NbVN2 [Pmm2] (superlattice period 3 + 3) was studied in DFT-PBEsol, where its density of states within about 0.4 eV of the Fermi level equals 0.189 states/eV per atom.